With MS-B86bl, we obtain for CoMoNi2Si5 (I-4m2, #119) a N(E) within ~0.4 eV of EF of 0.413 states/eV per atom.
Calculations on Hf2In3Mg (Cmmm, #65) with HSE yield a N(E) within ~0.4 eV of EF of 0.299 states/eV per atom.
Calculations on a (0001) film of Ag3In3Mg (about 11 Å thick (on the ordered crystal's own axes), with Sn for the outermost In) with r²SCAN (remark: doubtful) yield a N(E) within ~0.2 eV of EF of 0.601 states/eV per atom.
Calculations on MgNiO3 (R-3, #148) with PET-OMAD-S (machine-learned potential) yield a mean atomic volume of 9.3 Å^3/atom.
With HSE12s, we obtain for the sodium copper trifluoride(001) surface (Pnma, #62) (5.4 Å film) an ionization potential (IP) of 8.66 eV.
With r2SCAN+D3(BJ), we obtain for TaMo3SSe7 (P3m1) a lattice parameter a of 3.325 Å and a lattice parameter c of 25.70 Å.
With rVV10, we obtain for a neutral H interstitial in MnFeBr4 (R-3m) (24-atom cell) a spin polarisation of the electronic states near the Fermi level of -99.84 %, a total spin magnetic moment of the cell of 35 μ_B and a maximum site-projected spin moment of 4.508 μ_B.
Calculations on a substitutional strontium impurity at the lanthanum site (Sr(La)) in As2IrLaPd (P4/nmm, #129) (1 in 8) with HSE yield a substitution energy of 1.40 eV.
With MS-B86bl, we obtain for a sheet of PdS4Sn (P2/m, #10) (1 layer) an ionization potential (IP) of 6.28 eV.
Calculations on the cobalt phosphosulfide(100) surface (Pca21, #29) (10.7 Å film) with HSE yield an ionization potential (IP) of 5.62 eV.
With BEEF-vdW, we obtain for the LaNb2O6(110) surface (C2/m, #12) (11.0 Å film) a N(E) within ~0.2 eV of EF of 0.224 states/eV per atom.
With GGA-PBEsol, we obtain for the zeta-C3V4(10-11) surface (12.5 Å film) a surface energy γ of 3.81 J/m².
Calculations on Br4Cl8CsRb3Te2 (P-4m2, #115) with TM (remark: doubtful: it includes the strain energy of another functional's geometry) yield a mixing enthalpy with respect to I4/mmm Cs2TeCl4Br2 and I4/mmm Rb2TeCl4Br2 of 0.922 meV atom⁻¹.
With HSE, we obtain for the CuMo4Nb5(110) surface (P4/mmm, #123) (9.1 Å film) (remark: doubtful: it includes the strain energy of another functional's geometry) a surface energy γ of 2.64 J/m².
Calculations on Gd2Te3 (Pnma) with GGA-PBEsol yield a lattice parameter a of 11.93 Å, a length of lattice vector b of 4.279 Å, a lattice parameter c of 11.62 Å, a D_calc of 7.811 g/cm^3, an average nearest-neighbor distance of 3.092 Å and a smallest interatomic separation of 3.078 Å. As measured, it has a density of 7.7 g/cm³ (orthorhombic, 298 K).
With optPBE-vdW, we obtain for the CsF5Rb4(010) surface (C2/m, #12) (8.0 Å film) an E_vac − E_CBM of 1.55 eV.
With r2SCAN+rVV10, we obtain for a substitutional antimony impurity at the tin site (Sb(Sn)) in As2HgSn (I-42d, #122) (1 in 8) a substitution energy of 1.04 eV.
With LDA, we obtain for a substitutional zinc impurity at the lithium site (Zn(Li)) in K2LiSb (Cmcm, #63) (1 in 8) (remark: doubtful) a total spin magnetic moment of the cell of 0.057 μ_B and a maximum site-projected spin moment of 0.012 μ_B.
With rVV10, we obtain for neutral hydrogen at an interstitial site (H(i)) in r-boron nitride (R3m, #160) (64-atom cell) a total spin magnetic moment of the cell of 0.997 μ_B and a maximum site-projected spin moment of 0.047 μ_B.
With GGA-PBEsol, we obtain for the (100) surface of Ta2NbGa2 (P4/mbm) (13.7 Å film) a work function of 4.46 eV.
With r²SCAN, we obtain for Ca3SeC3 (P-6m2) a mean atomic volume of 19.1 Å^3/atom.
With GGA-PBEsol, we obtain for the CdS3Se2Zn4(100) surface (I-4m2, #119) (7.8 Å film) an E_vac − E_CBM of 3.90 eV.
Calculations on the (110) surface of AcOH (F-43m) (10.3 Å film) with MACE-MPA-0 (machine-learned potential) yield a surface energy γ of 0.57 J/m².
Calculations on Mo2Nb3W (Cm, #8) with HSE yield a N(E) within ~0.2 eV of EF of 0.525 states/eV per atom.